Calculated properties

Compound  Symmetry  Functional  Lowest optical phonon at the zone centre (negative if imaginary) [cm⁻¹]  Resistivity from phonons at 300 K (in the basal plane) [μΩ cm]  Resistivity from phonons at 300 K (along c) [μΩ cm]  Electron-phonon coupling constant λ  Electrons' mean free path at 300 K [nm]
Ni6 Sn1 Ta1  No. 123  PBEsol  116.2  33.88  45.53  0.226  7.238